{"compound": "CoFe", "space_group": "Cmmm", "method": "DFT-PBE", "net spin moment [μB per atom]": 2.20, "experiment": "CoFe (ordered CsCl type, Pm-3m): saturation moment per atom = 2.5 μB (298 K, atomically ordered, approximate value)"}
{"compound": "CoNiCu", "space_group": "Imm2", "method": "optB88-vdW", "net spin moment [μB per atom]": 0.74}
{"compound": "Cr3S4(001)", "space_group": "C2/m", "system": "5.2 Å thick film", "method": "DFT-PBEsol", "remark": "not the ground state", "net spin moment [μB per atom]": 0.21}
{"compound": "L10 CuNi", "space_group": "P4/mmm", "method": "RPBE", "remark": "doubtful", "net spin moment [μB per atom]": 0.13}
{"compound": "Ti2CrN3", "space_group": "Immm", "system": "(010) surface, 6.3 Å film", "method": "PW91", "net spin moment [μB per atom]": 0.39}
{"compound": "rutile molybdenum dioxide", "space_group": "P42/mnm", "method": "DFT-PBEsol", "net spin moment [μB per atom]": 0.62}
{"compound": "Fe2Co", "space_group": "Fmmm", "method": "DFT (LDA)", "net spin moment [μB per atom]": 2.34}
{"compound": "NiGaS2Br2", "space_group": "Pmm2", "method": "rVV10", "remark": "doubtful", "net spin moment [μB per atom]": 0.03}